Computed values

Compound; Space group; Case; lab value; Method; Work function [eV]
iridium monoboride; -; (100) film, approximately 8 Å thick; -; r2SCAN; 5.16
Au₂Cu₁₃(100) surface; P1̄, #2; t_film = 10.7 Å; -; AM05; 4.39
Ir₈Co(100) surface; I4/mmm, #139; t_film = 4.0 Å; -; LDA+SOC; 5.29
dinickel silicide(100) surface; P4/nmm, #129; t_film = 5.1 Å; Ni2Si (Pnma): work function 4.94 eV; PBEsol; 4.78
Ta₂Fe₃Ga(101̄0) surface; P6₃/mmc, #194; t_film = 12.5 Å; -; r2SCAN; 4.37
Pd₈Ga₂Ge(001) surface; Immm, #71; t_film = 11.4 Å; -; HSE06; 4.73
NbPtAu(010) surface; Cmcm, #63; t_film = 14.9 Å; -; optB88-vdW; 5.22
TiMo₂NbC₄(010) surface; C2/m, #12; t_film = 7.7 Å; -; PBEsol; 4.17